Computed values

* PtCl2(CO)2 adsorbed on silicon-terminated PtSi(011) (lattice axes b < a < c) with a precoverage of 15.8 Si per nm², surface cell area 1.58 nm²: rev-vdW-DF2 (remark: this method missed its lab check on clean surfaces; the surface itself rearranges; an adsorbed state may be short-lived; a pose with a barely broken bond is lower; it may split as it lands; the search may have missed a lower arrangement of the layer; the clean surface was searched harder than the layer) change in adsorption energy relative to the clean surface (positive = weaker binding) 0.28 eV
* La/Cl co-doped Hf0.5Zr0.5O2 (antipolar o-phase, Pbca, 6.25% La on cation sites, 3.12% Cl on anion sites), zero external stress, random alloy modelled by one Hf15Zr15La2O62Cl2 SQS: PBEsol (remark: not checked against measurements) shortest pseudocubic lattice parameter 5.070 Å, intermediate edge length of the pseudocubic cell 5.124 Å, largest of the three pseudocubic cell lengths 5.296 Å
* amorphous indium gallium zinc oxide with an atomic ratio of In:Ga:Zn = 2:1:3, O atom (neighbours Ga at 1.82 Å (which has 4 O), Zn at 1.90 Å (4 O), In at 2.21 Å (6 O), In at 2.63 Å (6 O)), no defects, quench #3: LAK ΔSCF on r²SCAN geometries (remark: not checked against measurements; a learned potential made the glass) O 1s core-level shift (CLS) from the mean O binding energy in the pristine film 0.26 eV
* β-Si3N4(0001), bare and reconstructed, one impact of a neutral 15 eV Ar atom, polar angle 0°, aim offset 0.1 Å from the middle of the largest open gap between the top atoms, incoming line 0.24 Å from N (1.7 Å below top) and 1.54 Å from Si (1.9 Å below top), 0 K substrate, depths below the host's highest atom, negative above it: r²SCAN molecular dynamics (remark: one trajectory, not a mean) net potential-energy increase ΔE_p after 1.3 fs -0.03 eV, net potential-energy increase ΔE_p after 8.9 fs 0.26 eV, net potential-energy increase ΔE_p after 16.8 fs 2.32 eV, net potential-energy increase ΔE_p after 24.1 fs 6.29 eV, net potential-energy increase ΔE_p after 28.2 fs 6.99 eV, net potential-energy increase ΔE_p after 64.9 fs 9.24 eV
* ZB gallium arsenide, tin–vacancy complex (Sn_Ga–V_Ga), μ_tot(q = -1) = 1 μB, μ_tot(q = -2) = 0 μB: r2SCAN (remark: depends on the cell's size; such barriers missed their lab check, and real ones can be far lower) classical electron capture barrier at charge -1 from the configuration coordinate diagram 0.22 eV, Marcus barrier for conduction-band electron capture by the -1 charge state 0.63 eV, activation barrier for capture of a hole at charge -2, Marcus model 0.19 eV
* reactant adduct in the vapor-phase protolysis step TaBr2F3 + HF → TaBrF4 + HBr, spin singlet: PBE0-D3(BJ)//ωB97X-D3(BJ) (remark: not checked against measurements) ΔH_298 with respect to the isolated reactants -29.8 kJ mol⁻¹
* amorphous In-Ga-Zn oxide (In:Ga:Zn = 4:1:1), O atom (bonded to 2 Ga and 1 Zn; 3.83 Å from the defect) at interstitial H (charge -1; as a hydroxyl; nearest metals Zn at 2.3 Å, In at 2.6 Å, In at 2.6 Å, Zn at 2.9 Å and In at 3.0 Å): r2SCAN (remark: such values missed their lab check; a learned potential made the glass; it may ionize in a larger cell; metals trap two of the electrons, and in HSE06 such forms are almost never as stable as charge +1) ¹⁷O NMR quadrupolar coupling parameter C_Q 5.97 MHz, electric-field-gradient (EFG) asymmetry η 0.13
* (001) facet of monoclinic ZrO2 hydroxylated to 7.5 bridging OH sites per nm², loss peak (mostly the O-H stretch of hydrogen-bonded OH bonded to two Zr) in the infrared difference spectrum (after less before, reacting groups only, field normal to the surface, 20 cm-1 line width) of the step O-H* + HfCl4 → O-HfCl3* + HCl, cell area 1.1 nm²: r²SCAN+rVV10 (remark: such values missed their lab check in r2SCAN+rVV10; the product may have lower forms) ν̃_harm 3542 cm^-1